Computed values

## rhombohedral RbY2ThSb2Te2 (space group R-3m)
r2SCAN+rVV10 results
magnetic moment: 0.0 Bohr magnetons per atom

## orthorhombic Y2SiO4Se (space group Pbcm)
HSE06 results
magnetic moment: 0.0 Bohr magnetons per atom

## orthorhombic RhIrSe3 (space group Pna21)
r2SCAN results
magnetic moment: 0.0 Bohr magnetons per atom

## trigonal BeHfN2 (space group P3m1)
r2SCAN results
magnetic moment: 0.0 Bohr magnetons per atom

## Rb3TeF (space group Pm-3m)
r2SCAN+rVV10 results
magnetic moment: 0.0 Bohr magnetons per atom

## Cu7Se4 (space group Pnma)
r2SCANh results
magnetic moment: 0.0 Bohr magnetons per atom

## cubic LiSc3Al2 (space group Fd-3m)
r2SCAN results
remark: the magnetic order is undecided
magnetic moment: 0.1 Bohr magnetons per atom

## Cs3Ca2F7 (space group I4/mmm)
r2SCAN+rVV10 results
magnetic moment: 0.0 Bohr magnetons per atom

## Ti2Mo2N3 (space group Cmmm)
PBEsol results
magnetic moment: 0.0 Bohr magnetons per atom

## Mn7Ge4 (space group Cm)
r2SCAN results
magnetic moment: 0.0 Bohr magnetons per atom

## triclinic Ag12Ge6OS12 (space group P1)
r2SCAN results
magnetic moment: 0.0 Bohr magnetons per atom

## orthorhombic Tm2Ru2Sn (space group Fdd2)
r2SCAN results
remark: 4f moments left out; the magnetic order is undecided
magnetic moment: 0.1 Bohr magnetons per atom

## triclinic Zn15Hf16RuO48 (space group P1)
HSE06 results
magnetic moment: 0.0 Bohr magnetons per atom

## monoclinic BiAsO3 (space group P2/c)
r2SCANh results
magnetic moment: 0.0 Bohr magnetons per atom

## Li2PbO3 (space group C2/c)
r2SCAN results
magnetic moment: 0.0 Bohr magnetons per atom

## trigonal Hf2SbSe6 (space group P-31m)
r2SCAN+rVV10 results
magnetic moment: 0.0 Bohr magnetons per atom

## hexagonal CeNiSb (space group P63/mmc)
r2SCAN results
magnetic moment: 0.3 Bohr magnetons per atom

## tetragonal La2Pt2In (space group P4/mbm)
r2SCAN+rVV10 results
magnetic moment: 0.0 Bohr magnetons per atom

## trigonal CuAl5O9 (space group P-3)
HSE06 results
remark: the magnetic order is undecided
magnetic moment: 0.1 Bohr magnetons per atom

## rhombohedral Sc2Zr3C5 (space group R-3m)
r2SCAN results
magnetic moment: 0.0 Bohr magnetons per atom

## monoclinic PbSnTe2 (space group P21/m)
r2SCAN+rVV10 results
magnetic moment: 0.0 Bohr magnetons per atom

## monoclinic LuSbSe3 (space group C2/c)
r2SCAN+rVV10 results
magnetic moment: 0.0 Bohr magnetons per atom

## orthorhombic BiRhSn11Ge3O32 (space group Fmm2)
HSE06 results
magnetic moment: 0.0 Bohr magnetons per atom

## TlSnF3 (space group R3c)
r2SCAN results
magnetic moment: 0.0 Bohr magnetons per atom